Calculated properties

Hg₃SSe₂ (No. 156), +2% uniaxial strain along [0001], other dimensions held; r²SCAN; strain energy per atom: 2.873 meV per atom; stress along the uniaxial loading direction (positive for tension): 1.641 GPa
Y₂Mn₃FeSi₄ (No. 115); r²SCAN; total magnetic moment per atom: 0.89 μB/atom
ordered Zr₀.₅Ti₀.₅SnSe (No. 99); revTPSS; formation energy per atom: -0.81 eV per atom
YCuSn2S4 (P2/m); SevenNet-l3i5 (machine-learned potential); atomic volume: 22.5 A^3/atom